Simulation summary

With r²SCAN+rVV10, we obtain for hexagonal WC(10-11) on top of trigonal Ge₂Sb₂Te₅(0001) (remark: this method failed a lab check: work of separation) an ideal work of separation of 1.41 J/m².

With r²SCAN+rVV10 with HSE06 band edges, we obtain for the TiN(110)/monolayer PtSe₂ junction (remark: the sheet didn't stay whole; this method failed a lab check: a barrier's change between two contacts, against spectra) a φBn of 0.801 eV and a φBp of 0.940 eV.

Calculations on P-6m2 WC(11-20) on Pnma SrCO3(001), fit 2 with r²SCAN+rVV10 with HSE06 band edges (remark: this method failed a lab check: a barrier's change between two metals on one substrate) yield a φBn of 1.05 eV and a φBp of 5.35 eV.

Calculations on the cubic CdTe(110)/monoclinic NdPO₄(001) heterojunction with r²SCAN+rVV10 with HSE06 band edges (remark: 4f levels left out) yield a valence-band offset (CdTe minus NdPO₄) of 3.45 eV and a conduction-band offset (CdTe minus NdPO₄) of -2.78 eV.

Calculations on cubic SrSe(100) on top of rhombohedral YOF(0001) with r²SCAN+rVV10 yield an ideal work of separation of 0.415 J/m², a shortest interfacial contact distance of 2.52 angstrom and an interface dipole of 0.191 eV.

Calculations on orthorhombic Na₂PtO₂(001) on top of α-CaF₂(110) with r²SCAN+rVV10 yield an ideal work of separation of 0.731 J/m², a shortest interfacial contact distance of 2.18 angstrom and an interface dipole of 0.559 eV.

With r²SCAN+rVV10 with HSE06 band edges, we obtain for the pyrite-type PtAs₂(110)/cubic BeS(110) heterojunction a valence-band offset (PtAs₂ minus BeS) of 1.73 eV.

With r²SCAN+rVV10, we obtain for B2 TmTl(110) on top of tetragonal Ni₃P(110) an ideal work of separation of 2.69 J/m², a shortest interfacial contact distance of 2.48 angstrom and a contact potential difference (CPD) of -1.01 eV.

Calculations on the monoclinic HfO₂(111)/α-Ge₃N₄(10-10) heterojunction with r²SCAN+rVV10 with HSE06 band edges yield a valence-band offset (HfO₂ minus Ge₃N₄) of -1.88 eV and a conduction-band offset (HfO₂ minus Ge₃N₄) of -0.0343 eV.

Calculations on body-centered cubic Nb(100)/tetragonal SrWO₄(001) with r²SCAN+rVV10 with HSE06 band edges (remark: this method failed a lab check: a barrier's change between two metals on one substrate) yield a φBn of 0.861 eV and a φBp of 5.09 eV.

Calculations on YPm₂Si₂ [P4/mbm, tetragonal] (compare: mixture) with DFT-PBEsol (remark: 4f levels left out) yield a V0 (PBEsol) of 24.24 Å3/atom and an energy of formation ΔEf (GGA-PBEsol) of -0.747 eV atom⁻¹.

Calculations on face-centered cubic Au(110) on top of orthorhombic Te₂SO₇(010), fit 2 with r²SCAN+rVV10 yield a shortest interfacial contact distance of 2.56 angstrom and an interface dipole of 0.275 eV.